Co segregated to the Ir(111)/Ru(0001) coherent interface, solute coverage 1 atom per 0.77 nm², 1:1 coincidence cell, 0° rotation, Ru strained 0.5% and 0.5% by DFT (PBEsol) (remark: the same calculation in r2SCAN missed its lab check; an idealized interface, with no sites tried inside the Ru; the conductor would break within itself first) => solute-induced change in the work of separation per solute atom in the Rice-Wang model, solute on the Ru side after fracture (negative = embrittling) 0.96 eV
reaction of RhHCl2 with H2 to form RhH2Cl and HCl in the gas phase by ωB97X-D3(BJ) => length of the reacting Rh–Cl bond in the first reactant 2.19 Å, Mayer bond order in reactant 1 of the Rh–Cl bond involved in the reaction 1.07, net charge on the Rh atom in reactant 1 by Hirshfeld partitioning 0.44 e, hydrogen-hydrogen internuclear separation in the reacting bond of the second reactant 0.76 Å, H–H Mayer BO (reacting bond of reactant 2) 1.00